Simulation summary

Ti3V2Sb(PO4)6 (R3, No. 146) was studied in r²SCAN+U, where its elastic stiffness C11 equals 222 GPa, its elastic stiffness C12 equals 96.8 GPa, its elastic stiffness C13 equals 63.2 GPa, its elastic stiffness C33 equals 139 GPa, its elastic stiffness C44 equals 65.6 GPa and its elastic stiffness C14 equals 1.9 GPa.

Within r²SCAN+U, nickel cobalt cyclotetraphosphate (NiCoP4O12) (C2/c, No. 15) is found to have an elastic stiffness C11 of 93.4 GPa, an elastic stiffness C12 of 41.5 GPa, an elastic stiffness C13 of 45.4 GPa, an elastic stiffness C22 of 150 GPa, an elastic stiffness C23 of 70.3 GPa and an elastic stiffness C33 of 114 GPa.

Cu2Mn3Ti(PO4)6 (P1) was studied in r²SCAN+U, where its elastic stiffness C24 equals -12.3 GPa, its elastic stiffness C25 equals -8.2 GPa, its elastic stiffness C26 equals 15.9 GPa, its elastic stiffness C34 equals -10.9 GPa, its elastic stiffness C35 equals 4.5 GPa and its elastic stiffness C36 equals -3.1 GPa.

TaNb2Ge6 (C222, No. 21) was studied in r²SCAN, where its elastic stiffness C11 equals 293 GPa, its elastic stiffness C12 equals 72.7 GPa, its elastic stiffness C13 equals 75.7 GPa, its elastic stiffness C22 equals 291 GPa, its elastic stiffness C23 equals 75.7 GPa and its elastic stiffness C33 equals 404 GPa.

Ag2CdGeS4 (Pna21, No. 33) was studied in r²SCAN, where its elastic stiffness C44 equals 14.4 GPa, its elastic stiffness C55 equals 13.0 GPa and its elastic stiffness C66 equals 14.1 GPa.

BaCaCuS3 (C2/m, No. 12) was studied in r²SCAN, where its elastic stiffness C44 equals 24.9 GPa, its elastic stiffness C55 equals 6.2 GPa, its elastic stiffness C66 equals 36.0 GPa, its elastic stiffness C15 equals 7.0 GPa, its elastic stiffness C25 equals 3.0 GPa and its elastic stiffness C35 equals 8.9 GPa.

LaFe2As2 (I4/mmm, No. 139) was studied in r²SCAN, where its elastic stiffness C11 equals 153 GPa, its elastic stiffness C12 equals 62.4 GPa, its elastic stiffness C13 equals 65.1 GPa, its elastic stiffness C33 equals 108 GPa, its elastic stiffness C44 equals 33.3 GPa and its elastic stiffness C66 equals 58.0 GPa.

Within r²SCAN, V2Se3 (P-1, No. 2) is found to have an elastic stiffness C44 of 41.1 GPa, an elastic stiffness C55 of 35.7 GPa, an elastic stiffness C66 of 40.1 GPa, an elastic stiffness C14 of -0.4 GPa, an elastic stiffness C15 of 5.7 GPa and an elastic stiffness C16 of 1.0 GPa.

La5Ir2O12 (C2/m, No. 12) was studied in r²SCAN, where its elastic stiffness C44 equals 43.8 GPa, its elastic stiffness C55 equals 52.5 GPa, its elastic stiffness C66 equals 50.7 GPa, its elastic stiffness C15 equals 15.5 GPa, its elastic stiffness C25 equals 1.2 GPa and its elastic stiffness C35 equals 2.4 GPa.

Within r²SCAN, beta-mercuric chromate is found to have an elastic stiffness C44 of 6.4 GPa, an elastic stiffness C55 of 0.9 GPa and an elastic stiffness C66 of 15.0 GPa.

Within r²SCAN, Fe4RhIr3 (Pmmm, No. 47) is found to have an elastic stiffness C44 of 46.7 GPa, an elastic stiffness C55 of 161 GPa and an elastic stiffness C66 of 161 GPa.

CaYIr6B4 (Pmmm, No. 47) was studied in r²SCAN, where its elastic stiffness C11 equals 452 GPa, its elastic stiffness C12 equals 154 GPa, its elastic stiffness C13 equals 155 GPa, its elastic stiffness C22 equals 442 GPa, its elastic stiffness C23 equals 156 GPa and its elastic stiffness C33 equals 442 GPa.

C4H12F2Ga2N2O8P2 (P-1, No. 2) was studied in r²SCAN+rVV10, where its elastic stiffness C24 equals -1.1 GPa, its elastic stiffness C25 equals 6.1 GPa, its elastic stiffness C26 equals 3.6 GPa, its elastic stiffness C34 equals 8.1 GPa, its elastic stiffness C35 equals -1.6 GPa and its elastic stiffness C36 equals -1.1 GPa.

HgCr2Se4 (Fd-3m) was studied in r²SCAN, where its elastic stiffness C11 equals 95.6 GPa, its elastic stiffness C12 equals 60.6 GPa and its elastic stiffness C44 equals 36.5 GPa.

Within r²SCAN+rVV10, Sr2CaGeN (P4/mmm, No. 123) is found to have an elastic stiffness C11 of 98.7 GPa, an elastic stiffness C12 of 18.5 GPa, an elastic stiffness C13 of 32.7 GPa, an elastic stiffness C33 of 108 GPa, an elastic stiffness C44 of 40.3 GPa and an elastic stiffness C66 of 29.7 GPa.

lanthanum orthoantimonate (LaSbO4) (C2/c, No. 15) was studied in r²SCAN, where its elastic stiffness C11 equals 278 GPa, its elastic stiffness C12 equals 73.0 GPa, its elastic stiffness C13 equals 110 GPa, its elastic stiffness C22 equals 178 GPa, its elastic stiffness C23 equals 99.0 GPa and its elastic stiffness C33 equals 227 GPa.

Sc6GeAs2Se3 (C2/m) was studied in r²SCAN, where its elastic stiffness C44 equals 79.0 GPa, its elastic stiffness C55 equals 52.0 GPa, its elastic stiffness C66 equals 48.7 GPa, its elastic stiffness C15 equals 14.5 GPa, its elastic stiffness C25 equals -6.8 GPa and its elastic stiffness C35 equals -5.2 GPa.

Within r²SCAN, LiCaP3O9 (P-1, No. 2) is found to have an elastic stiffness C24 of -8.9 GPa, an elastic stiffness C25 of 4.5 GPa, an elastic stiffness C26 of 0.5 GPa, an elastic stiffness C34 of -5.2 GPa, an elastic stiffness C35 of 11.9 GPa and an elastic stiffness C36 of 6.3 GPa.

SrCa2SbO6 (P1, No. 1) was studied in r²SCAN, where its elastic stiffness C44 equals 49.4 GPa, its elastic stiffness C55 equals 51.7 GPa, its elastic stiffness C66 equals 48.1 GPa, its elastic stiffness C14 equals -4.4 GPa, its elastic stiffness C15 equals 17.9 GPa and its elastic stiffness C16 equals 1.1 GPa.

Within r²SCAN, Ca2Ni2Rh (Immm, No. 71) is found to have an elastic stiffness C44 of 28.7 GPa, an elastic stiffness C55 of 21.1 GPa and an elastic stiffness C66 of 49.8 GPa.

Within r²SCAN, TaNb4C4 (I4/m, No. 87) is found to have an elastic stiffness C11 of 521 GPa, an elastic stiffness C12 of 162 GPa, an elastic stiffness C13 of 108 GPa, an elastic stiffness C33 of 564 GPa, an elastic stiffness C44 of 136 GPa and an elastic stiffness C66 of 174 GPa.

Ta3Nb4Ru (P4/mmm, No. 123) was studied in r²SCAN, where its elastic stiffness C11 equals 298 GPa, its elastic stiffness C12 equals 168 GPa, its elastic stiffness C13 equals 156 GPa, its elastic stiffness C33 equals 289 GPa, its elastic stiffness C44 equals 57.7 GPa and its elastic stiffness C66 equals 59.9 GPa.

RbAg2AuS2 (C2/m, No. 12) was studied in r²SCAN+rVV10, where its elastic stiffness C44 equals 14.1 GPa, its elastic stiffness C55 equals 14.8 GPa, its elastic stiffness C66 equals 12.1 GPa, its elastic stiffness C15 equals 2.1 GPa, its elastic stiffness C25 equals -4.4 GPa and its elastic stiffness C35 equals 0.2 GPa.

Mg4B6O12Se (I-43m, No. 217) was studied in r²SCAN, where its elastic stiffness C11 equals 262 GPa, its elastic stiffness C12 equals 130 GPa and its elastic stiffness C44 equals 85.6 GPa.

Within r²SCAN, NaBa4B10O18ClF2 (P21/c, No. 14) is found to have an elastic stiffness C44 of 22.4 GPa, an elastic stiffness C55 of 61.3 GPa, an elastic stiffness C66 of 21.1 GPa, an elastic stiffness C15 of -4.9 GPa, an elastic stiffness C25 of 11.7 GPa and an elastic stiffness C35 of 6.9 GPa.

Within r²SCAN, Ca3MgZn (Cmcm, No. 63) is found to have an elastic stiffness C11 of 50.3 GPa, an elastic stiffness C12 of 19.1 GPa, an elastic stiffness C13 of 7.3 GPa, an elastic stiffness C22 of 37.5 GPa, an elastic stiffness C23 of 19.2 GPa and an elastic stiffness C33 of 50.6 GPa.

Pt7ZnGe2 (I4/mmm, No. 139) was studied in r²SCAN, where its elastic stiffness C11 equals 277 GPa, its elastic stiffness C12 equals 187 GPa, its elastic stiffness C13 equals 182 GPa, its elastic stiffness C33 equals 241 GPa, its elastic stiffness C44 equals 63.8 GPa and its elastic stiffness C66 equals 97.2 GPa.

CaW2O6 (P1, No. 1) was studied in r²SCAN+U, where its elastic stiffness C24 equals 0.4 GPa, its elastic stiffness C25 equals 0.1 GPa, its elastic stiffness C26 equals 7.0 GPa, its elastic stiffness C34 equals 3.0 GPa, its elastic stiffness C35 equals -3.5 GPa and its elastic stiffness C36 equals 3.1 GPa.

Within r²SCAN+rVV10, zinc hypophosphite (Zn(H2PO2)2) (Pmma, No. 51) is found to have an elastic stiffness C11 of 68.4 GPa, an elastic stiffness C12 of 26.6 GPa, an elastic stiffness C13 of 20.7 GPa, an elastic stiffness C22 of 95.3 GPa, an elastic stiffness C23 of 15.3 GPa and an elastic stiffness C33 of 36.8 GPa.

Sn2H3CPO3Cl2 (P-1) was studied in r²SCAN+rVV10, where its elastic stiffness C11 equals 46.9 GPa, its elastic stiffness C12 equals 7.9 GPa, its elastic stiffness C13 equals 11.8 GPa, its elastic stiffness C22 equals 23.3 GPa, its elastic stiffness C23 equals 11.5 GPa and its elastic stiffness C33 equals 34.3 GPa.

Pt5AgZn6 (Cmmm) was studied in r²SCAN, where its elastic stiffness C11 equals 253 GPa, its elastic stiffness C12 equals 147 GPa, its elastic stiffness C13 equals 148 GPa, its elastic stiffness C22 equals 252 GPa, its elastic stiffness C23 equals 150 GPa and its elastic stiffness C33 equals 221 GPa.

Ag2Sc2ZrS6 (P-31m, No. 162) was studied in r²SCAN, where its elastic stiffness C11 equals 134 GPa, its elastic stiffness C12 equals 45.8 GPa, its elastic stiffness C13 equals 36.1 GPa, its elastic stiffness C33 equals 97.0 GPa, its elastic stiffness C44 equals 7.1 GPa and its elastic stiffness C15 equals -4.1 GPa.